Computed values

Compound & Symmetry & Case & Functional & Remark & Result \\
\hline
IGZO & R3m & $\mathrm{Sc_{Zn}}$, ordered structure, charge state +1, phonon-carrier scattering neglected, directionally averaged & r²SCAN + T-matrix and Boltzmann transport & this method missed its lab check on dopants that give free carriers; the defect's scattering is probably a little low; the real, disordered material conducts heat much less well & κ$_{lat}$(300 K) at a defect concentration of 1×10¹⁷ cm⁻³ 24.8 W/(m K); κ$_L$ at 300 K with 1 × 10¹⁸ defects/cm³ 24.8 W/(m K); phonon contribution to the thermal conductivity at 300 K with 1 × 10¹⁹ defects per cm³ 24.6 W/(m K); lattice thermal conductivity at 300 K for a defect concentration of 1 × 10²⁰ cm⁻³ 23.6 W/(m K); phonon heat conductivity for 1 × 10²¹ defects per cubic centimeter at 300 K 19.0 W/(m K) \\
amorphous In-Ga-Zn-O (In:Ga:Zn = 3:1:1) & - & In atom (neighbours O at 2.06, 2.09, 2.29 and 2.30 Å; H at 1.79 Å; nearest metal Zn at 3.14 Å; 1.79 Å from the defect) at an O vacancy holding one H (charge 0; as H on metal; the missing O was bonded to 4 In; nearest metals In at 2.1 Å, In at 2.1 Å, In at 2.6 Å, In at 2.6 Å and In at 2.9 Å) & r²SCAN & a learned potential made the glass; it may ionize in a larger cell; this form is never the stable one in HSE06 & l = 0 component of the spin population in the atom's PAW augmentation sphere 0.014 electrons; p-orbital spin population in the atom's PAW sphere 0.015 electrons; net spin of d character in the atom's projector augmented-wave sphere 0.002 electrons \\
gas-phase dissociative ionization e⁻ + 1-C4F8 → CF3CFCFCF2⁺ + F + 2 e⁻ & - & parent molecule: octafluoro-1-butene & PBE0-D3(BJ)//ωB97X-D3(BJ) & - & thermodynamic threshold (T = 0 K) 12.72 eV \\
reaction [CoF$_2$(H$_2$O)$_4$]⁺(aq) ⇌ [CoF$_2$(OH)(H$_2$O)$_3$](aq) + H⁺(aq) & - & - & r²SCAN-D4/SMD//B3LYP-D4 with 12 explicit outer waters & the same calculation in ωB97M-V/SMD missed its lab check; the method's mean absolute error on like measurements is 2.6 log units & pKa (25 °C) 1.4 \\
Σ9 (111)/(-1-15)[1-10] asymmetric tilt grain boundary in diamond-cubic C & - & - & RPA & not checked against measurements; a coarse k-mesh; the boundary was relaxed in a higher electronic state & GBE (grain boundary energy) 3.617 J m-2 \\
(000$\bar{1}$)-oriented 4H-SiC in which every outermost carbon atom carries one hydrogen atom & - & etch step (*Si)3CH + HF(g) → (*Si)2CH2 + *SiF (HF breaking the C-Si back bond), periodic slab with a lateral area of 0.98 nm² & rev-vdW-DF2//r²SCAN+rVV10 & not checked against measurements; on the hexagonally stacked one of this polytype's two terraces & energy change on adsorption of the intact reactant (negative if bound) -0.16 eV \\
SiCl$_3$CH$_3$ on Ni/Si-terminated NiSi(111) & - & - & optB88-vdW//rev-vdW-DF2 & the same calculation in rev-vdW-DF2 missed its lab check & E$_{ads}$ (negative if bound) -0.56 eV; formation energy relative to CH$_4$(g), SiH$_4$(g), HCl(g) and H$_2$(g) -3.01 eV \\
supported Au_3 cluster on bare GaN(10$\bar{1}$0) & - & most stable of the structures adsorbed flat & r²SCAN+rVV10 & the flat form isn't level & d$_{min}$(Au-Au) in the cluster 2.58 Å; min. distance to a surface nitrogen atom 2.10 Å; cluster charge by Bader (QTAIM) partitioning -0.32 e; net spin magnetisation of the cluster by Hirshfeld partitioning 0.5 μ_B; cluster–support adhesion energy, E$_{adh}$ (gas-phase cluster fixed in the adsorbed geometry as reference, positive for binding) 5.20 eV \\